We ran r2SCAN on LiGaB2O5 (space group Ima2) and found that its hydrostatic piezoelectric coefficient dh is 2.6 pC/N, its algebraically smallest principal piezoelectric strain constant under a polar-axis field is -1.8 pC/N, its largest shear component of the piezoelectric tensor dij is 16.9 pC/N and its maximum thickness-shear electromechanical coupling coefficient k² is 9.3 %.
We ran r2SCAN+rVV10 on La4BiSe3 (space group Pm-3m) and found that its bulk modulus is 68 GPa.
When ZrCd2 (space group I4/mmm) (start: r²SCAN) is calculated with G₀W₀@r2SCAN, the excited-electron lifetime at 2 eV from one-shot GW is 6.1 fs, the hot-electron inelastic mean free path at 2 eV calculated with G0W0 is 3.4 nm, the G0W0 quasiparticle lifetime of holes 2 eV below the Fermi level is 3.7 fs, the inelastic scattering length of holes at 2 eV in the G0W0 approximation is 2.9 nm and the hot-electron inelastic mean free path at 5 eV calculated with G0W0 is 1.4 nm.
We ran r2SCAN on Ce2CdN2Se2 (space group P42/nmc) and found that its net spin moment is 0.00 μB per atom.
We ran r2SCAN+rVV10 on K4Ba3Bi7O21 (space group P4/mmm) and found that its enthalpy of formation is -1.68 eV atom⁻¹.
We ran r2SCAN+U with the gap of HSE06, with independent particles on Ti4SnV2O15 (space group C2/c) and found that its 248 nm k value of the film is 1.44 and its film RI at 248 nm is 2.91.
When GaAsHCl (space group P3m1) is calculated with HSE06, the calculated band gap is 2.23 eV.
We ran phonons alone in r2SCAN, at 300 K on Sc2CuN (space group P4/mmm) (spin-orbit: if heavy) and found that its phonon-limited electrical resistivity at 300 K (r2SCAN, including any spin-orbit correction) is 26.34 micro-ohm cm and its conduction-electron mean free path at 300 K calculated with r2SCAN plus any correction for spin-orbit interaction is 9.2 nm.
When TiTa6MnFe8Sb8 (space group F-43m) (double counting: fixed, bands: r2scan, kelvin: 600) is calculated with r2SCAN+DMFT at 600 K with a fixed double counting, the change in resistivity ρ on lowering the assumed scattering rate from Γ to Γ/10 is 70 %.
We ran r2SCAN on B3AsSe2 (space group R3m) (carriers: holes, per-atom: 0.1) and found that its SC transition temperature (r2SCAN, hole-doped, 0.1 h⁺/atom) is 4.3 K, its superconducting Tc from an anisotropic r2SCAN calculation at a hole concentration of 0.1 per atom is 4.7 K, its r2SCAN electron-phonon coupling constant λ at a doping of 0.1 holes per atom is 0.50 and its Allen–Dynes log-average phonon frequency (0.1 holes/atom, r2SCAN) is 37.6 meV.
We ran r2SCAN+U on Li2Mn2OF6 (space group P-1) and found that its bulk modulus is 60 GPa.
When Cd2Al2Te5 (space group C2) is calculated with r2SCAN+rVV10, the shear modulus is 16 GPa and the tensile modulus is 41 GPa.